DFT results

HSE06 ΔSCF on r2SCAN geometries predicts that a Zn atom (with a share of the trapped electrons; neighbours O at 1.92, 1.94 and 2.02 Å; nearest metal In at 2.64 Å; 1.94 Å from the defect) at an O vacancy holding one H (charge -1; as H on metal; the missing O was bonded to 1 In, 1 Ga and 1 Zn; nearest metals In at 1.5 Å, Ga at 1.7 Å, Zn at 1.9 Å, Zn at 3.4 Å and Zn at 3.4 Å) in amorphous InGaZnO4 of low density (5.24 g/cm³) (remark: not checked against measurements; a learned potential made the glass; metals trap two of the electrons, and in HSE06 such forms are almost never as stable as charge +1; without the cell's charged background, about 0.2 eV higher per unit of positive charge) has a core-level Zn 2p binding-energy shift (relative to its element's mean in the defect-free film) of -0.27 eV.

HSE06 ΔSCF on r2SCAN geometries gives a Zn atom (with a share of the trapped electrons; neighbours O at 1.89 and 1.97 Å; nearest metal Ga at 2.37 Å; 2.52 Å from the defect) at an O vacancy holding one H (charge -1; as H on metal; the missing O was bonded to 2 Ga and 1 Zn; nearest metals Ga at 1.8 Å, Zn at 2.0 Å, Ga at 2.4 Å, Zn at 2.5 Å and Zn at 3.1 Å) in amorphous In-Ga-Zn-O (In:Ga:Zn = 1:3:6) (remark: not checked against measurements; a learned potential made the glass; it may ionize in a larger cell; metals trap two of the electrons, and in HSE06 such forms are almost never as stable as charge +1; without the cell's charged background, about 0.2 eV higher per unit of positive charge) a core-level Zn 2p binding-energy shift (relative to its element's mean in the defect-free film) of -0.20 eV.

HSE06 ΔSCF on r2SCAN geometries gives a Zn atom (with a share of the trapped electrons; neighbours O at 2.00, 2.00 and 2.18 Å; nearest metal Zn at 2.41 Å; 2.6 Å from the defect) at interstitial H (charge -1; as a hydroxyl; nearest metals Zn at 2.5 Å, Zn at 2.5 Å, Zn at 2.6 Å, Zn at 2.6 Å and Zn at 3.1 Å) in amorphous gallium-zinc oxide (1:5 Ga:Zn) (remark: not checked against measurements; a learned potential made the glass; metals trap two of the electrons, and in HSE06 such forms are almost never as stable as charge +1; includes a lasting rearrangement of the glass; without the cell's charged background, about 0.2 eV higher per unit of positive charge) a core-level Zn 2p binding-energy shift (relative to its element's mean in the defect-free film) of -0.45 eV.

r2SCAN ΔSCF predicts that a Zn atom (neighbours O at 1.89, 2.00, 2.01 and 2.13 Å; nearest metal Zn at 2.99 Å; 3.56 Å from the defect) at interstitial H (charge +1; as a hydroxyl; nearest metals Ga at 2.3 Å, Zn at 2.5 Å, In at 2.5 Å, Ga at 2.6 Å and Zn at 2.9 Å) in amorphous In-Ga-Zn-O (In:Ga:Zn = 2:1:2) (remark: not checked against measurements; a learned potential made the glass; without the cell's charged background, about 0.2 eV higher per unit of positive charge) has a core-level Zn 2p binding-energy shift (relative to its element's mean in the defect-free film) of 0.21 eV.

LAK ΔSCF on r2SCAN geometries predicts that a metal with a share of the trapped electrons at interstitial H (charge -1; with two electrons trapped on metals) in amorphous In-Ga-Zn-O (In:Ga:Zn = 1:1:2) (remark: not checked against measurements; a learned potential made the glass; without the cell's charged background, about 0.2 eV higher per unit of positive charge; some sites may ionize in a larger cell; some sites include a lasting rearrangement of the glass; most sites are probably less stable than at charge +1) has a core-level Zn 2p binding-energy shift (relative to its element's mean in the defect-free film, mean over 8 sites where that is Zn) of 0.00 eV, a core-level Zn 2p binding-energy shift (relative to its element's mean in the defect-free film, lowest of 8 sites where that is Zn) of -0.30 eV and a core-level Zn 2p binding-energy shift (relative to its element's mean in the defect-free film, highest of 8 sites where that is Zn) of 0.28 eV.

r2SCAN ΔSCF on HSE06 geometries gives a Zn atom (bonded to 4 O at 1.97 to 2.05 Å; 6.0 Å into the amorphous InGaZnO4 from the interface) in a stack of a-SiO2 on a-InGaZnO4 (remark: atoms' shifts narrowly missed their lab check; one small model of the interface) a core-level Zn 2p binding-energy shift (relative to the mean line inside the amorphous InGaZnO4) of -0.18 eV.

HSE06 ΔSCF on r2SCAN geometries predicts that the metal atom (of those within 4 Å) whose 1s level changes most at an O vacancy (charge +2) in amorphous In-Ga-Zn-O (In:Ga:Zn = 4:2:3) (remark: not checked against measurements; a learned potential made the glass; without the cell's charged background, about 0.2 eV higher per unit of positive charge; some sites aren't minima in HSE06; some sites include a lasting rearrangement of the glass) has a core-level Zn 2p binding-energy shift (relative to its element's mean in the defect-free film, mean over 11 sites where that is Zn) of 0.50 eV, a core-level Zn 2p binding-energy shift (relative to its element's mean in the defect-free film, lowest of 11 sites where that is Zn) of -0.24 eV, a core-level Zn 2p binding-energy shift (relative to its element's mean in the defect-free film, highest of 11 sites where that is Zn) of 1.15 eV, a core-level Zn 2p binding-energy shift (relative to its element's mean in the defect-free film, mean over the 3 sites where it's bonded to 3 O) of 0.64 eV and a core-level Zn 2p binding-energy shift (relative to its element's mean in the defect-free film, mean over the 8 sites where it's bonded to 4 O) of 0.45 eV.

HSE06 ΔSCF on r2SCAN geometries gives a substitutional silicon impurity at the zinc site (Si_Zn) in wurtzite OZn (charge +2, atom: Zn with 4 O at 1.94 to 2.14 Å, 3.3 Å from the defect) (remark: such values missed their lab check, which had only other elements) a core-level Zn 2p binding-energy shift (relative to the perfect crystal) of 1.16 eV.

HSE06 ΔSCF on r2SCAN geometries gives a Zn atom (neighbours O at 1.93, 2.02 and 2.03 Å; H at 1.63 Å; nearest metal Zn at 2.88 Å; 1.63 Å from the defect) at interstitial H (charge -1; as H on metal; nearest metals Zn at 1.6 Å, In at 2.1 Å, In at 3.1 Å, In at 3.6 Å and Zn at 3.6 Å) in amorphous indium-zinc oxide (2:1 In:Zn) (remark: not checked against measurements; a learned potential made the glass; usually not the lowest form at this charge; without the cell's charged background, about 0.2 eV higher per unit of positive charge) a core-level Zn 2p binding-energy shift (relative to its element's mean in the defect-free film) of -0.16 eV.

r2SCAN ΔSCF gives a Zn atom (neighbours O at 1.91, 1.99 and 2.06 Å; H at 1.69 Å; nearest metal Zn at 2.89 Å; 1.69 Å from the defect) at an O vacancy holding one H (charge +1; as H on metal; the missing O was bonded to 1 In and 3 Zn; nearest metals Zn at 1.7 Å, Zn at 1.9 Å, In at 2.2 Å, Zn at 2.5 Å and Ga at 3.6 Å) in amorphous In-Ga-Zn-O (In:Ga:Zn = 1:1:4) (remark: not checked against measurements; a learned potential made the glass; without the cell's charged background, about 0.2 eV higher per unit of positive charge) a core-level Zn 2p binding-energy shift (relative to its element's mean in the defect-free film) of 0.62 eV.

LAK ΔSCF on r2SCAN geometries gives a Zn atom (neighbours O at 1.87, 1.89 and 1.90 Å; nearest metal Zn at 3.00 Å; 2.59 Å from the defect) at an O vacancy (charge +2; the missing O was bonded to 2 In, 1 Ga and 1 Zn; nearest metals In at 2.4 Å, In at 2.5 Å, Zn at 2.6 Å, Ga at 2.8 Å and Zn at 2.9 Å) in amorphous In-Ga-Zn-O (In:Ga:Zn = 2:1:3) (remark: not checked against measurements; a learned potential made the glass; without the cell's charged background, about 0.2 eV higher per unit of positive charge) a core-level Zn 2p binding-energy shift (relative to its element's mean in the defect-free film) of 1.16 eV.

LAK ΔSCF on r2SCAN geometries predicts that a Zn atom (neighbours O at 1.93, 2.00, 2.03 and 2.08 Å; nearest metal Zn at 2.78 Å; 2.78 Å from the defect) at interstitial H (charge +1; as a hydroxyl; nearest metals Zn at 2.3 Å, In at 2.5 Å, Zn at 2.7 Å, Zn at 2.7 Å and Zn at 2.8 Å) in amorphous indium-zinc oxide (1:3 In:Zn) (remark: not checked against measurements; a learned potential made the glass; includes a lasting rearrangement of the glass; without the cell's charged background, about 0.2 eV higher per unit of positive charge) has a core-level Zn 2p binding-energy shift (relative to its element's mean in the defect-free film) of -0.11 eV.